DFT results

Crystal, Space group, Theory, Result
LiBiCu2O4, P4/nmm, r2SCAN, nearest neighbours (Cu–O) 1.94 Å; nearest neighbours (Li–O) 1.97 Å; nearest neighbours (Bi–O) 2.17 Å
BaSr2Ag6, P6/mmm, r2SCAN, field gradient Vzz (Ba) 1.42 ×10²¹ V/m²; field gradient's asymmetry (Ba) 0.00; quadrupole coupling size (Ba) 8.11 MHz; highest NQR line (Ba) 4.06 MHz; field gradient Vzz (Sr) -0.84 ×10²¹ V/m²; field gradient's asymmetry (Sr) 0.00
Sc5CoBi2, Pbam, r2SCAN, field gradient Vzz (Co) 9.16 ×10²¹ V/m²; field gradient's asymmetry (Co) 0.65; quadrupole coupling size (Co) 93.0 MHz; highest NQR line (Co) 19.1 MHz; field gradient Vzz (Bi) 11.0 ×10²¹ V/m²; field gradient's asymmetry (Bi) 0.46
tantalum tungsten ruthenium boride (Ta2WRu5B2), "P4/mbm, no. 127", r2SCAN, field gradient Vzz (Ta) -17.7 ×10²¹ V/m²; field gradient's asymmetry (Ta) 0.61; quadrupole coupling size (Ta) 1358 MHz; highest NQR line (Ta) 280 MHz; field gradient Vzz (W) -17.2 ×10²¹ V/m²; field gradient's asymmetry (W) 0.00
Zr3RuN, Cmcm, r2SCAN, volume 16.8 Å³ per atom
intermetallic TaNiIr, "Cmcm, no. 63", r2SCAN, reflectance (450 nm) 53 %; reflectance (550 nm) 51 %; reflectance (633 nm) 52 %; reflectance (650 nm) 53 %
calcium chromium hydride (Ca2CrH6), "Fm-3m, no. 225", r2SCAN, colour CIELAB (L*) 45; colour CIELAB (a*) 1; colour CIELAB (b*) -4; colour CIELAB (C*) 4
ordered Ta0.25Nb0.75Mo2, "Immm, no. 71", r2SCAN, wavelength (dip in reflectance) 550 nm; reflectance (dip in reflectance) 55 %
rubidium americium chloride (RbAm2Cl8), "C2/m, no. 12", HSE06, calculated band gap 0.00 eV
Sc5Rh6Sn, Cmmm, r2SCAN, volume 16.5 Å³ per atom
B-Nb2O5, C2/c, r2SCAN, elastic constant (C46) -10.2 GPa
TaPd2Pt, I-4m2, r2SCAN, calculated band gap with spin-orbit coupling 0.00 eV
Fr2ThAs2O8, "I4_1/amd, no. 141", r2SCAN, formation energy -2.26 eV per atom
CuAl2-type In2Ag, -, r2SCAN, states at the Fermi level 0.38 per eV per atom
Li3SbSe4, "I-42m, no. 121", r²SCAN+rVV10, energy above hull 14 meV/atom; cohesive energy 3.19 eV/atom; density 3.83 g/cm³; formation energy with spin-orbit coupling -0.876 eV/atom
intermetallic Rh2PdZn4, "I4/mmm, no. 139", r2SCAN, absorption of a small sphere in water (400 to 700 nm) 19 μm²/μm³; absorption of a small sphere in water (700 to 1350 nm) 4.6 μm²/μm³